Calculated properties

4-formula-unit SrTiO$_3$ perovskite supercell with 1 La substituted for Sr and 1 Al for Ti, lowest-energy arrangement identified, (001) epitaxial film, biaxial misfit strain +1%, P1, a$_{pc}$ ≤ b$_{pc}$; r²SCAN+rVV10 (remark: this method missed its lab check; for one orientation of the dopants; the cell is polar, so this may be a frozen ferroelectric's response; r2SCAN+rVV10 missed a lab check of how strain shifts anatase's soft mode; omits the quantum motion that keeps real SrTiO3 non-polar); ω$_{soft}$ (E ∥ a) 57 1/cm; soft-mode frequency (E ∥ b) 37 1/cm; soft-mode frequency (E ∥ c) 159 1/cm; Δε$_{soft}$/ε$_{ion}$ along a 0.23; relative weight of the soft mode in the phonon part of the permittivity (E ∥ b) 0.10; c-axis soft-mode contribution normalized to the c-axis ionic dielectric constant 0.10
the aqueous cleavage of the Si-O bond of Si(SiH3)3-OH (a cluster model of silicon) by HF2⁻, 3 further explicit waters, etchant at 1 mol/L, associative path; ωB97M-V/C-PCM//B3LYP-D4 (remark: this method missed its lab check; the change with temperature is unreliable); log10 of the Eyring rate constant per bond (s⁻¹) at 80 °C and 1 M etchant 3.3
CH$_2$CCH* → CH$_2$CC* + H* on Al/Ir-terminated IrAl(110); r²SCAN+rVV10//rev-vdW-DF2 (remark: the same calculation in rev-vdW-DF2 missed its lab check; a much lower path may exist); intrinsic activation energy of the surface step, from the adsorbed reactant 1.63 eV
a-SiO$_2$ with an OH site density of 4.1 sites/nm², reaction O-H* + CoCp(CO)2 → O-Co(CO)2* + CpH (CoCp(CO)2 = dicarbonyl(cyclopentadienyl)cobalt), 1.45 nm² supercell, gas pressure 10 Pa; transition-state theory on r²SCAN+rVV10 (remark: this method missed its lab check on sticking probabilities; a lower path may exist; one patch of a glass that a learned potential made; other bonds change too; the slab has a lower form); log10 of the net rate per site in s⁻¹ at 150 °C, ignoring competing reactions -13.7; log10 of the net rate per site in s⁻¹ at 250 °C, ignoring competing reactions -11.1; log10 of the net rate per site in s⁻¹ at 350 °C, ignoring competing reactions -9.4; log10 of the net rate per site in s⁻¹ at 450 °C, ignoring competing reactions -8.1
one fluorine atom on defect-free free-standing single-layer hexagonal BN, at its landing site; r²SCAN+rVV10; largest harmonic wavenumber from the guest-only partial Hessian (sheet frozen) 590 1/cm; harmonic wavenumber ν̃ of the 2nd highest guest mode (rigid membrane) 267 1/cm; 3rd highest harmonic vibrational frequency of the guest (sheet fixed) 185 1/cm
a-HfO$_2$ with an OH site density of 6.7 sites/nm², reaction O-H* + Hf(MeCp)2Me2 → O-Hf(MeCp)2Me* + CH4 (Hf(MeCp)2Me2 = dimethylbis(methylcyclopentadienyl)hafnium) at a full inhibitor layer of (dimethylamino)trimethylsilane (bound by SiMe3(NMe2) + H* → SiC3H9* + C2H7N; 2.5 per nm²), less one molecule per cell,, 1.19 nm² supercell, gas pressure 10 Pa; transition-state theory on HSE06-D3(BJ)//r²SCAN+rVV10 (remark: not checked against measurements; one patch of a glass that a learned potential made; other bonds change too; with estimated vibrations); log10 of the net rate per site in s⁻¹ at 150 °C, ignoring competing reactions -6.2; log10 of the net rate per site in s⁻¹ at 250 °C, ignoring competing reactions -5.4; log10 of the net rate per site in s⁻¹ at 350 °C, ignoring competing reactions -5.0
the gas-phase ion-pair formation e⁻ + tBuSH → (CH3)2CSH⁺ + CH3⁻ + e⁻, parent molecule: tert-butanethiol; B2GP-PLYP-D3(BJ)//ωB97X-D3(BJ) (remark: not checked against measurements); minimum energy thermochemically required for the reaction at 0 K 9.86 eV
a-InGaZnO$_4$ at a low density of 5.24 g/cm³, Zn atom (bonded to 4 O; 3.70 Å from the defect) at an O vacancy holding one H (charge -1; as H on metal; the missing O was bonded to 1 Ga and 2 Zn; nearest metals Zn at 1.6 Å, Ga at 1.7 Å, Zn at 2.1 Å, Zn at 2.8 Å and Zn at 3.7 Å); HSE06 on r²SCAN geometries (remark: such values missed their lab check; a learned potential made the glass; it may ionize in a larger cell; metals trap two of the electrons, and in HSE06 such forms are almost never as stable as charge +1); ⁶⁷Zn quadrupolar coupling constant C_Q 24.5 MHz
Al(N(CH3)2)(CH3)2 adsorbed on Mo(110); detailed balance with unit sticking on RPBE//rev-vdW-DF2 (remark: the same calculation in rev-vdW-DF2 missed its lab check on binding energies; some starts fell apart, so it may be short-lived); log10 of the desorption rate constant in s⁻¹ at 200 °C 10.2; log10 of the desorption rate constant in s⁻¹ at 300 °C 11.8; log10 of the desorption rate constant in s⁻¹ at 400 °C 12.8
pristine TiN(100), reaction [C4H9S]* + TiCl4 → Cl* + [C4H9S]TiCl3* at a full inhibitor layer of butanethiol (bound by BuSH → C4H9S* + ½ H2; 5.6 per nm²), slab cell with a surface area of 1.78 nm²; r²SCAN+rVV10 (remark: not checked against measurements; in the adsorbed product the ligand only bridges to the surface; other bonds change too; the reference layer relaxed to a lower form); E(adsorbed products) − E(separated reactants) 1.25 eV
gas-phase reaction Si(OMe)4 + H2O → Si(OH)(OMe)3 + MeOH; PBE0-D3(BJ); magnitude of the imaginary frequency at the transition state 835 1/cm; length of the O-H bond being cleaved at the first-order saddle point 1.289 Å; length of the Si-O bond being cleaved at the first-order saddle point 1.837 Å; interatomic distance between oxygen and hydrogen in the transition state, for the bond that forms 1.128 Å; interatomic distance between silicon and oxygen in the transition state, for the bond that forms 1.877 Å
gas-phase dissociative electron attachment e⁻ + SnMe3(NCO) → SnMe3⁻ + NCO; r²SCAN-D4//ωB97X-D3(BJ) (remark: not checked against measurements); minimum energy thermochemically required for the reaction at 0 K 2.51 eV
gaseous InCl(NMe2)2, name: chlorobis(dimethylamido)indium; ωB97M-V//ωB97X-D3(BJ) (remark: not checked against measurements); first vertical ionization energy 7.98 eV; adiabatic ionization potential 7.55 eV; EA_ad 1.27 eV; vertical detachment energy of the anion 2.38 eV
amorphous ternary oxide containing indium and zinc in a mole ratio of 1 to 1, 36 In atoms, defect-free, melt-quenched sample 1; HSE06 on r²SCAN geometries (remark: such values missed their lab check, which had only other elements; a learned potential made the glass); avg. ¹¹⁵In QCC magnitude (C_Q, all sites) 216 MHz; site-averaged magnitude of the ¹¹⁵In NMR quadrupolar coupling C_Q (16 sites with 5 O in the first coordination shell) 244 MHz; site-averaged magnitude of the ¹¹⁵In NMR quadrupolar coupling C_Q (18 sites with 6 O in the first coordination shell) 170 MHz
N dangling bond (backed by two Si) with O in place of the N near the interface of nitrided SiO2 on Si(001), in the amorphous SiO$_2$, 2.0 Å away from interface 2; r2SCAN (remark: one site in one model; not checked against measurements); passivation reaction energy (negative if exothermic) exchanging atoms with O2 molecules and N2 molecules (Fermi level at mid-gap of Si) -4.31 eV
NH$_2$/H-terminated AlN(10-10) (one NH$_2$ on each surface Al, one H on each surface N), band of the symmetric N-H stretch of weakly hydrogen-bonded NH2 bonded to Al and Hf (one mode per cell) at the reacting site after the step N-H* + Hf(NMe2)4 → N-Hf(NMe2)3* + HNMe2, A$_{cell}$ = 0.9 nm²; r²SCAN+rVV10 (remark: not checked against measurements; noisy force constants; the product may have lower forms); I$_{IR}$ per cell (E ⊥ surface) 0.9 km/mol